Calculated properties

Within DFT-PBEsol, NiAu2AgIn in P3m1 is found to have an elastic modulus C33 of 192.6 GPa, an elastic modulus C44 of 27.60 GPa, a Poisson's ratio (Voigt–Reuss–Hill average) of 0.435, a longitudinal wave velocity of the polycrystalline aggregate of 3.421 km/s, a S-wave velocity of the polycrystalline material of 1.164 km/s and a Debye temperature from elastic constants of 150.7 K.

MnAu4 in I4/m (on the lattice of TiAu4) was studied in PET-OMat-S (machine-learned potential), where its lowest zone-centre optic mode frequency (negative when imaginary) equals 58.06 cm-1.

LuHBr2 in P6_3/mmc was studied in MS-PBEl (remark: doubtful: it includes the strain energy of another functional's geometry), where its ΔH_f equals -1.45 eV/atom.

Within DFT-PBEsol, MgBa2Te2I2 in I4/mmm is found to have a ΔH_f of -1.54 eV/atom.